Calculated properties

Within r2SCAN meta-GGA, a freestanding 0.83 nm (010) film of nickel monosilicide (NiSi) (No. 62) (5 ML, T = 300 K, I ∥ [100], atomic-sphere projection) is found to have a share of the ballistic conductance (layer 1 from the top, Ni/Si) of 24.4 %, a share of the ballistic conductance (layer 2 from the top, Ni/Si) of 17.0 %, a share of the ballistic conductance (layer 3 from the top, Ni/Si) of 17.1 %, a share of the ballistic conductance (layer 4 from the top, Ni/Si) of 17.0 % and a share of the ballistic conductance (layer 5 from the top, Ni/Si) of 24.5 %.

Within ωB97X-D3(BJ), the gas-phase silylation B(CH3)3 + SiH4 → CH3B(CH3)SiH3 + CH4 is found to have a reaction entropy at 298 K and 1 bar of 5.9 J/(mol K) and a zero-point contribution to the reaction enthalpy of 3.9 kJ/mol.

CHNH₂* decomposition to NH₂* and CH* over the N-terminated (101̄1) facet of epsilon-TaN was studied in harmonic transition-state theory on rev-vdW-DF2 (remark: this method missed its lab check on barriers), where its log10 of the forward rate constant in s⁻¹ (200 °C) equals 9.4, its log10 of the forward rate constant in s⁻¹ (300 °C) equals 10.1, its log10 of the forward rate constant in s⁻¹ (400 °C) equals 10.6 and its log10 of the backward rate constant in s⁻¹ (300 °C, per site at unit coverages) equals -3.9.

A vacant oxygen site next to hydrogen in an interstitial position (Vac_O–Hᵢ) in indium gallium zinc oxide (InGaZnO₄) (No. 10) (with an ordered cation distribution, O site with local environment 1 Ga + 3 In, mean neighbour distance 2.15 Å, net spin moment 0 μB when the charge is +3 and 1 μB when it is +2, in a metastable geometry when it is +2) was studied in r2SCAN + one-dimensional multiphonon theory with HSE06 coupling (remark: one charge is never the lowest (negative U); the pair isn't bound at some charges; from an extrapolated curve; near or past the s-wave limit, so it only shows fast capture; such values missed their lab check badly, and real capture can be far faster), where its direct multiphonon capture cross-section at 300 K (electron capture at charge +3) equals 1.7e-12 cm².

the Cu + Os system (two neutral atoms in free space) (lowest state found, referenced to the free atoms) was studied in scalar-relativistic Hartree-Fock (remark: not checked against measurements), where its interaction energy (0.8 Å apart) equals 426.8 eV and its interaction energy (0.9 Å apart) equals 252.4 eV.

The reaction O-H* + HfCp2Cl2 → O-Hf(C5H5)Cl2* + CpH (HfCp2Cl2 = dichlorobis(cyclopentadienyl)hafnium) at a full inhibitor layer of acetylacetone (enol) (bound by Hacac + OH* → C5H7O2* + H2O; 3.3 per nm²), less one molecule per cell, on amorphous HfO₂ surface bearing 6.7 OH groups per nm² (surface cell area 1.19 nm²) was studied in r2SCAN+rVV10 (remark: not checked against measurements; one patch of a glass that a learned potential made), where its reaction energy (from the separated reactants to the adsorbed products) equals 0.70 eV and its reaction energy (from the separated reactants to the separated products) equals 0.43 eV.

Within scalar-relativistic r2SCAN, the Tc + Ag system (two neutral atoms in free space) (lowest state found, referenced to the free atoms) (remark: not checked against measurements) is found to have an interaction energy (0.8 Å apart) of 563.0 eV, an interaction energy (0.9 Å apart) of 334.6 eV and an interaction energy (1 Å apart) of 205.5 eV.

an isolated pair of neutral C and Tl atoms (lowest electronic state found, head-on collision, by centre-of-mass energy) was studied in scalar-relativistic CCSD(T) (remark: not checked against measurements), where its distance of closest approach (at 300 eV) equals 0.672 Å, its distance of closest approach (at 1000 eV) equals 0.4613 Å and its distance of closest approach (at 3000 eV) equals 0.3053 Å.

As on N's site in beta-Si3N4 (P63/m) (on the N site with 3 Si neighbours at a mean 1.74 Å, net spin 0 μB at charge 0 and 1 μB at charge -1) was studied in r2SCAN meta-GGA (remark: one charge is never the lowest (negative U); such barriers missed their lab check, and real ones can be far lower), where its classical capture barrier from the configuration-coordinate curves (hole capture at charge -1) equals 1.74 eV.

Within r2SCAN with HSE06 band edges, interstitial Mn in ZrO2 (P42/nmc) (remark: a lower state may be missing; less sure for a partly filled d or f shell; the host's gap may be too narrow) is found to have a transition level above valence band (0/-1) of 5.59 eV and a transition level below conduction band (0/-1) of 0.12 eV.

A zinc-for-silicon substitution (ZnSi) in quartz (silicon dioxide) (No. 154) (energetically preferred configuration in each charge state) was studied in HSEsol (remark: not checked against measurements), where its transition level above valence band (0/-1) equals 2.41 eV.

Within PBE0-D3(BJ)//ωB97X-D3(BJ), the gas-phase dissociative electron attachment e⁻ + Te(OMe) → Te⁻ + OCH3 (remark: not checked against measurements) is found to have a thermochemical threshold energy at 0 K of 0.11 eV.